First-principles data

optB88-vdW//r2SCAN+rVV10 predicts that the reaction F* + MoOCl4 → Cl* + MoOFCl3 on F-terminated TiN(111) (a full F monolayer on the sites of the next N layer) (in-plane cell area 0.93 nm²) (remark: not checked against measurements; a structure isn't fully relaxed; the product isn't quite the equation's) has a reaction energy (from the separated reactants to the separated products, with the surface annealed) of -0.18 eV.